Calculations on Hf6N5 in C2/m, monoclinic with DFT (r2SCAN) yield a density of 13.66 g/cm³, an energy above competing phases of 39 meV/atom, a cohesive energy of 7.39 eV/atom and a states at Fermi level of 0.33 per eV per atom. With r²SCAN+rVV10, we obtain for Pb3TiO6 in C2/m, monoclinic a density of 9.50 g/cm³, an energy above competing phases of 53 meV/atom and a cohesive energy of 4.96 eV/atom. With DFT (r2SCAN), we obtain for La4AsTe3 in Cmmm, orthorhombic a density of 6.34 g/cm³, an energy above competing phases of 3 meV/atom, a cohesive energy of 5.05 eV/atom and a states at Fermi level of 0.51 per eV per atom. Calculations on Al2S3 (dialuminum trisulfide) in R-3c, rhombohedral with DFT (r2SCAN) yield a density of 2.90 g/cm³, an energy above competing phases of 37 meV/atom and a cohesive energy of 4.41 eV/atom. When Al2S3 (R-3c) is measured, the density is 2.36 g/cm³ (γ). When Al2S3 (P61) is measured, the cohesive energy is 4.59 eV per atom (heats of formation). Calculations on Zr2CuGe2 in C2/m, monoclinic with DFT (r2SCAN) yield a density of 7.55 g/cm³, an energy above competing phases of 16 meV/atom, a cohesive energy of 5.33 eV/atom and a states at Fermi level of 0.44 per eV per atom. Calculations on Sc2TaRu5Si2 in P4/mbm, tetragonal with r²SCAN+rVV10 yield a density of 9.13 g/cm³, an energy above competing phases of -15 meV/atom, a cohesive energy of 6.72 eV/atom and a states at Fermi level of 0.42 per eV per atom. With DFT (r2SCAN), we obtain for Sr6VO8 in Fm-3m, cubic a density of 4.67 g/cm³, an energy above competing phases of 101 meV/atom and a cohesive energy of 5.45 eV/atom. Calculations on NiSi31B16P16 in C2, monoclinic with DFT (r2SCAN) yield a density of 2.73 g/cm³, an energy above competing phases of 85 meV/atom and a cohesive energy of 4.90 eV/atom. With DFT (r2SCAN), we obtain for CaMg3Zn12S16 in I-43m a density of 3.53 g/cm³, an energy above competing phases of 53 meV/atom and a cohesive energy of 3.39 eV/atom. Calculations on ilmenite magnesium titanium trioxide with optB86b-vdW yield a density of 3.87 g/cm³ and an energy above competing phases of -27 meV/atom. Experiment gives it a density of 3.896 g/cm³ (geikielite, ilmenite type, 299 K, X-ray diffraction). Calculations on ScZrS2 in R-3m, rhombohedral (ISPIN = 1) with DFT (r2SCAN) yield a density of 4.69 g/cm³, a cohesive energy of 5.73 eV/atom and a states at Fermi level of 0.54 per eV per atom. With r²SCAN+rVV10, we obtain for CuHgInTe3 in Cc a density of 6.73 g/cm³, an energy above competing phases of 1 meV/atom and a cohesive energy of 2.78 eV/atom.